DFT results

CaNi₂Si (R-3m) | r²SCAN | nearest neighbours (Ni–Si) 2.32 Å | nearest neighbours (Ca–Ni) 2.81 Å